compound  symmetry  case  functional  work function [eV]
TiBeP  P63/mmc  (10-14) surface  r2SCAN  4.26
AlHgAg  P$\bar{3}$m1  (10$\bar{1}$3) surface plane  r2SCAN  4.15